Computed values

| Formula | Theory | Remark | Result |
|---|---|---|---|
| CH₃CH₂CH on Ni-terminated δ-Ni₂Si(100), indexed with b < a < c | RPBE//rev-vdW-DF2 | the same calculation in rev-vdW-DF2 missed its lab check | formation energy (against CH4(g) and H2(g)) 3.01 eV |
| SiOC(CH₃)(CHC(CH₃)(O))/Mo(110) | r2SCAN+rVV10//rev-vdW-DF2 | the same calculation in rev-vdW-DF2 missed its lab check; some starts fell apart, so it may be short-lived | formation energy (against CH4(g), H2O(g), SiH4(g) and H2(g)) 2.51 eV |